First-principles data

P42/nmc-phase Hf0.5Zr0.5O2 whose cation sites are 6.25% Ba and whose O sites are 3.12% vacant, the vacancies compensating the dopant, epitaxially strained to the (111) plane of the polar phase at +2% biaxial strain, in its own lowest-energy orientation, single Hf15Zr15Ba2O62 SQS / r²SCAN (remark: not checked against measurements; the tetragonal cell is distorted, and is tetragonal only on average) / pseudocubic lattice parameter bpc, with apc ≤ bpc ≤ cpc 5.193 angstrom